B3LYP-D4/C-PCM with no outer waters run on aqueous species WF5(OH)⁻, octahedral, S = 1/2 finished: length of the O–H bond to the most positive H atom = 0.974 Å, zero-point energy correction = 59.8 kJ mol⁻¹, coordination number of tungsten = 6
HSE06 run on rutile tin(IV) oxide (space group P42/mnm), Os_Sn, spin magnetic moments of 3 and 2 μB in charge states +1 and 0, respectively (remark: such energies were too low in their lab check) finished: optical ionization energy (vertical) for electron detrapping from charge 0 = 1.40 eV, classical (Franck-Condon) emission energy for radiative hole capture at charge 0 = 1.46 eV, Franck-Condon photoionization energy for hole release from charge +1 = 2.84 eV
TASK run on Ga on Hf's site near the interface of amorphous HfO2 on amorphous InGa3Zn2O8, 1.9 Å into the amorphous HfO2 from interface 1, at a site bonded to 6 O (remark: one site in one model; a metastable level in HSE06; involves a charge at which the stack's own anions bond to each other; not converged with the cell's size; the same calculation in HSE06 missed its lab check) finished: E(+1/0) − E_V, with E_V of amorphous InGa3Zn2O8 = 0.92 eV
r²SCAN run on amorphous In-Ga mixed oxide with a molar In-to-Ga ratio of 3:1, In atom (with a share of the trapped electrons; neighbours O at 2.18, 2.23, 2.25, 2.26 and 2.34 Å; nearest metal In at 2.78 Å; 1.97 Å from the defect) at an O vacancy with one H 2.3 Å away (charge -1; as H on metal; the missing O was bonded to 3 In; the metals nearest to the vacant site are In at 1.3 Å, In at 2.0 Å, In at 2.5 Å, In at 3.7 Å and In at 3.8 Å) (remark: a learned potential made the glass; the structure isn't a minimum in HSE06; it may ionize in a larger cell; metals trap two of the electrons, and in HSE06 such forms are almost never as stable as charge +1) finished: gain ΔN_s in sphere-integrated s-state occupation, referenced to the same atom in the defect-free system = 0.10
r2SCAN+rVV10 run on amorphous phase of GeS2, reaction Ge-S + H2 → Ge-H + H-S of one molecule with one Ge-S bond, one scissile bond of 2.33 Å selected for a low-lying transition state, with 4 S around the target Ge and 3 Ge around the leaving S, whose other bonds are at 76° and 81° to it (remark: a learned potential made the glass; a higher saddle may lie on the way) finished: ZPE correction to the TS energy (relative to the gas-phase molecule and the empty glass) = 0.11 eV
RPBE//rev-vdW-DF2 run on the reaction Ir(EtCp)(chd)* + O* → Ir(chd)* + cyclo[C(CH2CH3)(O)CHCHCHCH]* on Ir(211) precovered with 7.7 O per nm², 1.82 nm² cell, chd: 1,3-cyclohexadiene (remark: an adsorbate's ring lies on the surface, and has nearly left its metal; the path may rise further; only an estimate, as no saddle converged) finished: activation energy relative to the separately adsorbed reactants = 0.71 eV
r2SCAN+rVV10//rev-vdW-DF2 run on reaction Ti(N(CH3)2)2Cl2* + SiH3* → Ti(N(CH3)2)2Cl* + SiH3Cl* on Si/Ti-terminated Ti5Si3(0001) (remark: the same calculation in rev-vdW-DF2 missed its lab check; run without spin, with rev-vdW-DF2's change with spin added; the program warned about an electronic state; the barrier may be too low, as DFT didn't follow the whole path; the barrier may be far too high, as the path may not begin at the reactant's lowest pose) finished: activation energy relative to the separately adsorbed reactants = 1.05 eV
G0W0@ωB97X-D3(BJ)//ωB97X-D3(BJ) run on gaseous Hf(NMe2)3(OiPr), name: tris(dimethylamido)(isopropoxo)hafnium (remark: not checked against measurements) finished: E_B of occupied level 13 (numbered from the HOMO, degenerate levels grouped) = 19.0 eV, E_B of occupied level 14 (numbered from the HOMO, degenerate levels grouped) = 19.6 eV, E_B of occupied level 15 (numbered from the HOMO, degenerate levels grouped) = 22.5 eV, E_B of occupied level 16 (numbered from the HOMO, degenerate levels grouped) = 24.1 eV, E_B of occupied level 17 (numbered from the HOMO, degenerate levels grouped) = 26.8 eV, E_B of occupied level 18 (numbered from the HOMO, degenerate levels grouped) = 29.6 eV
HISS + transition-state theory with a kT/h prefactor run on N dangling bond (backed by three Ga) near the interface of HfO2 on GaN(0001), 1.2 Å into the GaN from interface 2, the N face, (000-1), of GaN against HfO2, total charge +1, reaction: among the atoms of N-H + H on an anion, a step that breaks N-H and O-H and forms N-H and O-H (remark: one path at one site in one model; a more direct path may be much lower; not checked against measurements) finished: base-10 logarithm of the zero-point-corrected forward rate in s⁻¹ at 125 °C = -3.6, base-10 logarithm of the zero-point-corrected forward rate in s⁻¹ at 400 °C = 3.4, log10 of the ZPE-corrected reverse rate constant in s⁻¹ at 125 °C = -3.8, log10 of the ZPE-corrected reverse rate constant in s⁻¹ at 400 °C = 3.3
r²SCAN run on interstitial Ir atom in phosphosilicate glass with P/Si ratio 1/8, for q = +1, averaged over cells with only the lowest-energy site of each counted (remark: the glass is a bond-switching model) finished: Bader charge of Ir = 0.45 e, total spin magnetic moment = 0.7 μ_B
HSE06-D3(BJ)//r2SCAN+rVV10 run on α-cristobalite SiO2(101) surface with 4.9 single silanol groups/nm², reaction O-SiMe(NMe2)2* + NH3 → O-SiMe(NH2)(NMe2)* + HNMe2 (co-reactant's ligand exchange; following O-H* + SiMe(NMe2)3 → O-SiMe(NMe2)2* + HNMe2; the grafted Si is bonded to one O of the surface), A_cell = 1.63 nm² (remark: r2SCAN+rVV10 missed its lab check on barriers; a higher saddle may lie on the way; a lower path may exist) finished: intrinsic activation energy (adsorbed state to transition state) = 1.78 eV, energy of the transition state with respect to the infinitely separated reactants = 1.11 eV, reverse activation barrier E_a,r with respect to the adsorbed products = 1.50 eV
PBEsol run on uncovered (100) face of copper, band of the antisymmetric deformation of CH3 bonded to Si (mixed with the antisymmetric deformation of CH3 bonded to N; umbrella of CH3 bonded to N; 7 modes per cell) at the reacting site after the step SiMe3(NMe2) → SiMe3* + NMe2*, 1.0 nm² per periodic cell (remark: such values missed their lab check in r2SCAN+rVV10; the product may have lower forms) finished: intensity-weighted average harmonic wavenumber = 1355 cm-1
ωB97M-V//ωB97X-D3(BJ) run on the gas-phase dissociative ionization e⁻ + ZrCl3(NiPr2) → ZrCl3⁺ + NiPr2 + 2 e⁻ (remark: not checked against measurements) finished: 0 K thermochemical threshold energy = 11.83 eV
DD-r2SCAN run on wurtzite aluminium nitride, Al_i, spin magnetic moments of 0 and 1 μB in charge states +1 and 0, respectively finished: (+1/0) thermodynamic transition level above the valence band edge = 5.60 eV, (+1/0) thermodynamic transition level below the conduction band edge = 1.05 eV
PBEsol on HSE06 geometries run on β-gallium sesquioxide (space group C2/m), F_O-Li_Ga complex, charge 0, spin 1/2, on the Ga site with 4 O at a mean 1.84 Å and the O site with 3 Ga at a mean 1.91 Å, about C1 symmetry, nucleus: Li with 3 O at 1.82 to 1.95 Å and 1 F at 1.93 Å, part of the defect, 1.95 Å from the atom with the most spin finished: a_iso(⁷Li) = -2.07 MHz, ⁷Li dipolar hyperfine coupling T (A∥ = a_iso + 2T) = 2.00 MHz, C_Q(⁷Li) = 0.15 MHz, Voronoi atomic spin population ρ = -0.002 electrons
HSE06 run on O vacancy with added H near the amorphous La2O3/amorphous SiO2 interface, z = 0.5 Å into amorphous La2O3, with z = 0 at interface 1 (remark: one site in one model; the passivant doesn't stay bonded at the defect; a nearby site is lower; a lower state of another sort isn't counted; includes a wider rearrangement of the stack; an unsure charge correction; this method missed its lab check) finished: E(+3/+1) − E_V, with E_V of amorphous La2O3 = 1.66 eV